Computed values

Compound & Space group & Case & Method & Average outward displacement of the defect's nearest neighbors [angstrom] & max. displacement of host atoms [angstrom] \\
\hline
monoclinic LiNaNbO$_{6}$Ta & No. 5 & neutral vacancy on the O sublattice (site 2 of 3), 30-atom simulation cell & DFT-PBE & 0.045 & 0.208 \\
monoclinic GeN$_{8}$Si$_{5}$ & No. 6 & neutral vacancy on the N sublattice (site 8 of 8), 28-atom simulation cell & DFT-PBE & -0.087 & 0.260 \\
Ge2SbGaTe5 & P3m1 & neutral Te-on-Ga antisite, 36-atom cell & rev-vdW-DF2 & 0.132 & 0.187 \\
cubic Yb & No. 225 & neutral single vacancy, 27-atom simulation cell & DFT-PBEsol & -0.017 & 0.017 \\
trigonal indium aluminum arsenide (InAl$_{2}$As$_{3}$) & No. 156 & neutral vacancy on the As sublattice (next to 3 Al and 1 In), 54-atom simulation cell & DFT-PBEsol & -0.159 & 0.962 \\
tetragonal barium strontium titanium oxide (BaSrTi$_{2}$O$_{6}$) & No. 99 & neutral vacancy on the Ti sublattice (6-fold site), 30-atom simulation cell & DFT-PBE & 0.183 & 0.384 \\
L12 Pd$_{3}$Sn & - & neutral vacancy on the Pd sublattice, 32-atom simulation cell & DFT-PBE & -0.035 & 0.043 \\
rhombohedral aluminum gallium oxide (AlGaO$_{3}$) & No. 161 & neutral Al antisite on the Ga site, 40-atom simulation cell & DFT-r2SCAN & -0.051 & 0.066 \\
tetragonal strontium calcium copper oxide (SrCaCu$_{2}$O$_{4}$) & No. 123 & neutral vacancy on the Cu sublattice, 32-atom simulation cell & DFT-PBE & 0.133 & 0.134 \\
corundum-type O$_{3}$V$_{2}$ & - & neutral vacancy on the O sublattice, 40-atom simulation cell & DFT-PBE & -0.053 & 0.078 \\
orthorhombic CoGeNiSi & No. 31 & neutral Si antisite on the Ge site, 32-atom simulation cell & DFT-PBEsol & -0.050 & 0.100 \\
trigonal In$_{4}$SSe$_{2}$Te & No. 156 & neutral vacancy on the Se sublattice (site 2 of 2), 32-atom simulation cell & PBE+D3(BJ) & -0.259 & 0.262 \\